First-principles data

Q: What does AM05 give for the (100) surface of Ga2SbS4 (space group I4/m) (10.8 Å film)?
A: The work function is 5.42 eV.

Task: estimate the DFT (PBEsol) result for a film, in (110) orientation, of HfPdCu intermetallic (around 7 angstroms thick, outermost copper swapped out for cobalt).
Answer: work function 4.36 eV

Task: estimate the r2SCAN meta-GGA result for a neutral Hf antisite on the vanadium site in a sheet of hafnium titanium vanadium selenide HfTiV2Se8 (simulation box of 36 atoms) (remark: doubtful).
Answer: work function 5.54 eV

Q: What does GAM give for the (100) surface of AgSn5 intermetallic (space group Cmmm) (thickness t = 5.0 Å)?
A: The work function is 4.29 eV.

Q: What does r2SCAN meta-GGA give for the (010) surface of Y4ZnGa3 intermetallic (space group Imm2) (thickness t = 8.6 Å)?
A: The work function is 3.28 eV.

Q: What does DFT (PBEsol) give for the (100) surface of Ti2Ni2Al intermetallic (space group P4/mbm) (thickness t = 6.7 Å)?
A: The work function is 3.98 eV.

Q: What does HSE06 hybrid DFT give for the (100) surface of LaRh4In6 intermetallic (space group I-42m) (thickness t = 10.3 Å)?
A: The work function is 4.06 eV.

Task: estimate the r2SCAN+SOC result for ordered MoP1.5As0.5(010) (space group Cm) (thickness t = 9.4 Å).
Answer: work function 4.33 eV